crystal  symmetry  system  theory  remark  result
tetragonal Al2 Ca3 O6  I4/mmm  chlorine on the oxygen site (Cl_O), site 4e at 0 0 0.3  r2SCAN with HSE06 band edges  -  unpaired-spin count for q = +1 0.00; unpaired-spin count for q = 0 1; unpaired-spin count for q = -1 0.00
4H-SiC  -  silicon-site vacancy paired with vanadium on the silicon site  r2SCAN  V_Si–v_Si(-4) may not be converged; V_Si–v_Si can rearrange into a lower defect  trap level Et − Ev (-4/-3) 2.81 eV